Computed values

[RPBE on rescaled rev-vdW-DF2 geometries] outward migration of oxygen at the Rh(211) stepped surface, 1.4 × 10¹⁴ O atoms/cm², migration from the most favorable site 2.15–4.3 Å deep to the most favorable one no deeper than 2.15 Å (remark: not checked against measurements; not the effective barrier, as the route passes a lower minimum that would trap the atom): energy of the saddle point relative to the starting site (without zero-point energy) = 1.14 eV
[r2SCAN+rVV10 on rescaled rev-vdW-DF2 geometries] inward N diffusion at the tetragonal MoSi2(110) surface with Mo/Si termination, initial state: most stable subsurface site down to 2.15 Å, final state: most stable site 2.15–4.3 Å deep, moving atom: the most weakly adsorbed of 3 N per cell (5.6 nm⁻²), others remain adsorbed (remark: not checked against measurements; metastable, as a structure with another adatom moved lies lower; not the effective barrier, as the route passes a lower minimum that would trap the atom): energy of the saddle point relative to the starting site (without zero-point energy) = 2.44 eV
[BEEF-vdW on rescaled rev-vdW-DF2 geometries] inward diffusive transport of phosphorus at the stepped (211)-oriented Ir surface, 1.4 P/nm², most stable site at depth ≤ 2.15 Å → most stable site at 2.15–4.3 Å depth (remark: not checked against measurements; a host atom moved far off its site; metastable, as a structure with a displaced host atom lies lower; the saddle leads to a state with a displaced host atom; not the effective barrier, as the route passes a lower minimum that would trap the atom): energy of the saddle point relative to the starting site (without zero-point energy) = 2.64 eV